First-principles data

PBEsol+DMFT predicts that Al substituting for Si in Co3Si [P63/mmc] (1 in 6) has a largest long-lived d-shell local moment in the paramagnetic state of 0.386 μ_B and a maximum equal-time d-shell moment of 1.469 μ_B.

HISS predicts that a (11-20)-oriented surface of Cu2SrSe2 [P-3m1, No. 164] (10.3 Å thick layer) has a calculated energy band gap of 2.22 eV.

r2SCAN meta-GGA predicts that Ga2Zn2Ca2Ba [R-3m, No. 166] has a near-Fermi-level density of states (DOS, window half-width ≈ 0.4 eV) of 0.434 states/eV per atom.

r2SCAN meta-GGA gives the Zn(Pt)^0 defect in Zn3Pt2Sc [P6/mmm, No. 191] (relative to the pure elements, supercell of 36 atoms) a defect formation energy of 0.93 eV.

DFT (PBEsol) gives the Cd(Ir) defect in IrKCs2F6 [Fm-3m, No. 225] (1/4 substitution) a net spin magnetization integrated over the cell of 1 μ_B.

r2SCAN meta-GGA predicts that the (100) surface of Au4InSi [P-1] (4.5 Å film) (remark: doubtful: it includes the strain energy of another functional's geometry) has a surface energy of 0.65 J m⁻².

PBEsol+DMFT predicts that the V(Ti)^0 defect in NbTiY2Si2 [P-4m2, No. 115] (24-atom host supercell) has a largest long-lived d-shell local moment in the paramagnetic state of 0.372 μ_B and a maximum equal-time d-shell moment of 1.783 μ_B.

HSE06 hybrid DFT predicts that terbium dodecaboride [Fm-3m, No. 225] (remark: doubtful: the run may have ended in a false, metastable or unconverged electronic or spin state) has a net magnetization of 0.48 μB per atom.

rVV10 predicts that the Te(Se) defect (site 4 of 7) in W3TaSSe7 [Cm, No. 8] (14.3% Te doping) has a near-Fermi-level density of states (DOS, window half-width ≈ 0.4 eV) of 0.340 states/eV per atom.

r2SCAN+rVV10 predicts that a (1 1 0)-oriented surface of AlGaNAs [P2221, No. 17] (10.7 Å thick layer) has an electron affinity χ of 4.64 eV.

HISS gives the (11-20) surface of HgZn3S3Se [R3m] (5.9 Å film) an electron affinity χ of 3.62 eV.

MACE-MPA-0 (machine-learned potential) gives a (1 0 0)-oriented surface of NiPdFe2 [I4/mmm, No. 139] (9.0 Å thick layer) a surface energy of 2.00 J m⁻².

MS1 gives the P(O) defect (next to 2 Ca and 2 Sn) in orthorhombic calcium stannate (1/24 substitution) (remark: doubtful: it includes the strain energy of another functional's geometry) a substitutional energy of 6.80 eV.

HSE06 hybrid DFT predicts that Zn5HgS5Se [P3m1, No. 156] has a calculated max. energy gap near EF of 2.021 eV and a calculated HOMO-LUMO gap of 2.021 eV.

HSE06 hybrid DFT gives La2Y2Lu2O9 [P-3m1] a calculated max. energy gap near EF of 5.405 eV and a calculated HOMO-LUMO gap of 5.405 eV.

r2SCAN meta-GGA predicts that a (0 1 0)-oriented surface of plutonium [Fddd, No. 70] (6.9 Å thick layer) has a work function Φ of 3.22 eV.